First-principles data

We ran DFT (r2SCAN) on a sheet of CaMg2I6 and found that its VBM depth below vacuum is 6.74 eV.
When monoclinic ordered MoSe0.25Te1.75 (Pm) is calculated with rVV10, the CBM effective mass is 0.64 m_e.
When hexagonal ThAu2 (P6/mmm) (at 6 GPa) is calculated with AM05, the near-Fermi-level density of states (DOS, window half-width ≈ 0.2 eV) is 0.583 states/eV per atom and the mean carrier speed at the Fermi energy is 5.151 10⁵ m/s.
We ran DFT (r2SCAN) on In3Al3P5As (Pmm2) and found that its calculated band-gap energy is 1.66 eV.
When monoclinic KCrSnO4 (Cc) is calculated with PBE+U, the length of lattice vector a is 5.938 Å, the lattice constant b is 9.367 Å, the c is 9.240 Å and the β (conventional cell) is 92.90 degrees.
We ran SevenNet-l3i5 (machine-learned potential) on In3As2Sb (Cm) and found that its formation energy is -0.19 eV atom⁻¹.
When tetragonal Fe2Pt3Ni3 (P4mm) (-2% uniaxial strain along [001]) is calculated with DFT (PBE), the calculated band-gap energy is 0.00 eV.
We ran DFT (PBEsol) on orthorhombic tantalum(V) nitride (+1.6% biaxial strain in the (001) plane) and found that its CBM effective mass is 0.42 m_e.